{"compound": "Ag3Cl2F", "space_group": "I4/mmm", "method": "r2SCAN meta-GGA", "formation enthalpy [eV atom⁻¹]": -0.80}
{"compound": "triclinic Bi3NiO6", "space_group": "P-1", "method": "r²SCAN+U+rVV10", "formation enthalpy [eV atom⁻¹]": -1.24}
{"compound": "monoclinic SrRu2Si", "space_group": "P21/m", "method": "r2SCAN meta-GGA", "formation enthalpy [eV atom⁻¹]": -0.42}
{"compound": "tetragonal CuMn2AlTe4", "space_group": "I-42m", "method": "r2SCAN meta-GGA", "formation enthalpy [eV atom⁻¹]": -0.50}
{"compound": "triclinic MgSn2Sb2", "space_group": "P1", "method": "r²SCAN+rVV10", "formation enthalpy [eV atom⁻¹]": -0.13}
{"compound": "tetragonal CsNi3Ag5", "space_group": "P4/nmm", "method": "r2SCAN meta-GGA", "formation enthalpy [eV atom⁻¹]": 0.22}
{"compound": "monoclinic Ni3RuSb3", "space_group": "C2/m", "system": "spin polarization neglected", "method": "r²SCAN+rVV10", "formation enthalpy [eV atom⁻¹]": -0.15}
{"compound": "monoclinic FeIn2Se3S", "space_group": "Pc", "method": "r²SCAN+rVV10", "formation enthalpy [eV atom⁻¹]": -0.55}
{"compound": "tetragonal TiO(SO3)", "space_group": "I-4", "method": "r²SCAN+U+rVV10", "formation enthalpy [eV atom⁻¹]": -2.20}
{"compound": "orthorhombic Th3OsIrGa2", "space_group": "Imm2", "method": "r2SCAN meta-GGA", "formation enthalpy [eV atom⁻¹]": -0.68}
{"compound": "triclinic BaZnW2Te6", "space_group": "P-1", "method": "r2SCAN meta-GGA", "formation enthalpy [eV atom⁻¹]": -0.53}
{"compound": "monoclinic GeRu2O7", "space_group": "C2/c", "method": "r²SCAN+U", "formation enthalpy [eV atom⁻¹]": -1.15}
{"compound": "tetragonal Ba2Nb2O5", "space_group": "P4/mmm", "method": "r2SCAN meta-GGA", "formation enthalpy [eV atom⁻¹]": -2.85}
{"compound": "monoclinic Ta3O4N", "space_group": "P21/m", "method": "r2SCAN meta-GGA", "formation enthalpy [eV atom⁻¹]": -2.45}
{"compound": "tetragonal V2Ni", "space_group": "I4/mmm", "method": "r2SCAN meta-GGA", "formation enthalpy [eV atom⁻¹]": -0.03}
{"compound": "triclinic NiMoO3", "space_group": "P-1", "method": "r2SCAN meta-GGA", "formation enthalpy [eV atom⁻¹]": -1.68}